DFT results

Calculations on an ordered monolayer of the amine C6H7N (R-NH2 → RNH2*, R = phenyl) on bare Ni(111) (3.85 molecules per nm², 2 per cell) with rev-vdW-DF2 (remark: not checked against measurements; uncertain by about 0.2 μB) yield an adsorbate-induced shift in the spin moment of the FM slab of -0.2 μB per molecule.

With optB88-vdW on rev-vdW-DF2 geometries, we obtain for an ordered monolayer of the phosphonic acid C10H6F17O3P (R-PO(OH)2 → RPO3H* + ½ H2, R = 1H,1H,2H,2H-perfluorodecyl) on bare Co(0001) (2.72 molecules per nm², 1 per cell) (remark: not checked against measurements; uncertain by about 0.2 μB) an adsorbate-induced shift in the spin moment of the FM slab of -0.1 μB per molecule.